{"formula": "YInSe3", "sg": "No. 160", "xc": "HSE06", "theoretical minimum direct band gap [eV]": 1.51, "theoretical band gap including spin-orbit coupling [eV]": 1.36}
{"formula": "Na3SI", "sg": "Pnma", "xc": "HSE06", "theoretical minimum direct band gap [eV]": 3.56}
{"formula": "cobalt pyrophosphate", "sg": "No. 14", "xc": "HSE06", "theoretical minimum direct band gap [eV]": 4.98, "ρ_calc [g/cm^3]": 4.04, "energy relative to competing phases [meV per atom]": 2}
{"formula": "Cs2ZrSe3", "sg": "Cmcm", "xc": "HSE06", "theoretical minimum direct band gap [eV]": 2.14, "theoretical band gap including spin-orbit coupling [eV]": 2.12}
{"formula": "Sn3As2Te2S4", "sg": "R-3m", "xc": "HSE06", "theoretical minimum direct band gap [eV]": 0.23}
{"formula": "BaDyCuTe3", "sg": "Cmcm", "xc": "HSE06", "remark": "4f levels left out", "theoretical minimum direct band gap [eV]": 1.46}
{"formula": "HfVO4", "sg": "P2/c", "xc": "HSEsol", "theoretical minimum direct band gap [eV]": 2.77, "ρ_calc [g/cm^3]": 8.13, "energy relative to competing phases [meV per atom]": -2}
{"formula": "magnesium sesquicarbide", "sg": "No. 58", "xc": "HSE06", "theoretical minimum direct band gap [eV]": 3.52}
{"formula": "skutterudite cobalt triantimonide", "xc": "HSE06", "theoretical minimum direct band gap [eV]": 0.79, "theoretical band gap including spin-orbit coupling [eV]": 0.62, "measured": "band gap 0.04 eV (skutterudite, single crystal, Shubnikov-de Haas), band gap 0.04 eV (skutterudite, p-type, low-temperature quantum oscillations, Shubnikov-de Haas)"}
{"formula": "kyawthuite (bismuth antimonate)", "sg": "No. 15", "xc": "HSE06", "theoretical minimum direct band gap [eV]": 4.41}
{"formula": "SrZn2O3", "sg": "Cmc21", "xc": "HSE06", "theoretical minimum direct band gap [eV]": 3.33}
{"formula": "AlSiTe", "sg": "No. 166", "xc": "HSE06", "theoretical minimum direct band gap [eV]": 2.17, "theoretical band gap including spin-orbit coupling [eV]": 1.75, "ρ_calc [g/cm^3]": 3.52, "energy relative to competing phases [meV per atom]": 7}